DFT results

Compound & Case & Method & Remark & Decadic logarithm of the unimolecular rate constant (s⁻¹) for reaction of the adsorbed complex at 400 °C \\
\hline
α-cristobalite SiO$_2$(101) at a hydroxyl coverage of 4.9 nm⁻² (one OH per silanol Si) & reaction O-Y(MeCp)2* + H2O → O-Y(MeCp)(OH)* + MeCpH (co-reactant's ligand exchange; following O-H* + Y(MeCp)3 → O-Y(MeCp)2* + MeCpH; the grafted Y is bonded to one O and one OH of the surface), 1.63 nm² supercell & transition-state theory on HSE06-D3(BJ)//r2SCAN+rVV10 with a ωB97M-V cluster correction & r2SCAN+rVV10 missed its lab check on barriers; the products lie above the transition state & 4.7 \\